- Ag in place of one Mo atom 2.4 Å below the Si-terminated hexagonal MoSi2(10-11) surface: rev-vdW-DF2 (remark: this method missed its lab check on pure metals; metastable, as a structure with a displaced host atom lies lower) substitutional energy of Ag at the Mo site (μ_Ag and μ_Mo from the pure solids) 2.73 eV, solute segregation energy (zero at the corresponding site 4.6 Å deep, negative where this site is more stable) -0.61 eV
- Ir in place of one Ni atom 2.0 Å below the ferromagnetic Ni(111) surface: r2SCAN+rVV10 on rescaled rev-vdW-DF2 geometries (remark: the same calculation in rev-vdW-DF2 missed its lab check on pure metals) formation energy of substitutional Ir on the Ni site, referenced to solid Ir and ferromagnetic solid Ni 0.16 eV, solute segregation energy (zero at the corresponding site 4.0 Å deep, negative where this site is more stable) 0.09 eV